{"compound": "Ag self-diffusion in bulk fcc Ag", "method": "RPBE", "remark": "the same calculation in r2SCAN missed its lab check", "migration barrier of the Ag vacancy [eV]": 0.52, "migration barrier of the Ag self-interstitial [eV]": 0.07}